Q: What does DFT-r2SCAN give for the (010) surface of Pt3Ni4 (Immm) (7.1 Å film)?
A: The DOS within ~0.2 eV of EF is 1.030 states/eV per atom, the DOS spin polarization near EF is -70.09 % and the maximum atom-resolved spin moment is 1.075 μB.

Task: estimate the OFR2 result for neutral interstitial boron (Bᵢ) in Sc₄BBrCl₄ (C2/m, No. 12) (30-atom supercell, elemental reference states) (remark: doubtful: it includes the strain energy of another functional's geometry).
Answer: E_f 1.16 eV

Q: What does DFT-r2SCAN give for lead replacing antimony (PbSb) in CoZnSb (F-43m, No. 216) (1 out of 8)?
A: The DOS within ~0.4 eV of EF is 0.714 states/eV per atom.

Q: What does DFT-r2SCAN give for a neutral vacant antimony site (VSb) (next to 4 Ga) in GaAlSb₂ (P-4m2, No. 115) (48-atom supercell)?
A: The theoretical max. energy gap near EF is 0.211 eV and the theoretical HOMO-LUMO energy gap ΔEHL is 0.000 eV.